## Mg2FeH6 in Fm-3m, +2.25% shear strain between [110] and [001]
DFT (r2SCAN) results
average distance from each atom to its closest neighbor: 1.696 Å
shortest Mg nearest-neighbour distance: 2.223 Å
maximum first-shell Mg–neighbour separation r$_{max}$: 2.266 Å